Calculated properties

[DFT-PBEsol] tetragonal IrCo4Al5 (space group P4/mmm, no. 123), (101) face, 11.2 Å slab: surface energy = 3.01 J/m2